InGaZnO4 (amorphous, low density, 4.75 g/cm³), O atom (bonded to 1 In, 1 Ga and 1 Zn at 1.88 to 2.06 Å), defect-free, quenched sample 5
functional: LAK on r²SCAN geometries
remark: such values missed their lab check; a learned potential made the glass
¹⁷O QCC (C_Q): 4.47 MHz

amorphous phase of In-Ga-Zn-O with 3:1:2 cation stoichiometry, O atom (bonded to 1 In and 2 Ga at 1.86 to 2.08 Å), defect-free, quenched sample 6
functional: r²SCAN with semicore states
remark: such values missed their lab check; a learned potential made the glass
¹⁷O QCC (C_Q): 3.44 MHz